First-principles data

Formula; Case; Functional; Remark; Dispersion component of the adsorption energy from the nonlocal correlation functional [eV]
hexafluorobutadiene adsorbed on hydroxylated bixbyite In2O3(111), with 3.4 bridging OH per nm²; molecular adsorbate, areal density 0.56 nm⁻²; r²SCAN+rVV10; "electrons probably enter the slab's conduction band, so it's sensitive to the cell and method; a lower structure may have been missed; a bond of the surface opens"; -0.63
ClF3 adsorbed on bare Pd(111); coverage 0.95 per nm², reacted: split into Cl (on Pd) and 3 × F (on Pd), 3 Cl-F bonds opened; r²SCAN+rVV10; -; -0.44
H2O2 adsorbed on bare Al(111); coverage 0.91 per nm², reacted: split into OH2 (on Al) and O (on Al), 1 O-O and 1 O-H bonds opened and 1 O-H bond formed; r²SCAN+rVV10; -; -0.15